Simulation summary

## bare monoclinic HfO2(001), C atom (in C5HF6O2; bonded to O and 2 C) of reacted hexafluoroacetylacetone (enol) (split into C5HF6O2 (on Hf and O) and H (on O)), coverage 0.95 per nm²
r2SCAN ΔSCF on r2SCAN+rVV10 geometries results
remark: not checked against measurements; the surface is metastable, as it has a lower form; other products may be lower
core-level C 1s binding-energy shift (relative to C bonded to O and 2 C in gaseous Hhfac, 1.31, 1.36 and 1.52 Å from its heavy neighbours): -2.62 eV
initial-state part of the C 1s shift (relative to C bonded to O and 2 C in gaseous Hhfac, 1.31, 1.36 and 1.52 Å from its heavy neighbours): -1.43 eV
final-state (screening) part of the C 1s shift (relative to C bonded to O and 2 C in gaseous Hhfac, 1.31, 1.36 and 1.52 Å from its heavy neighbours): -1.19 eV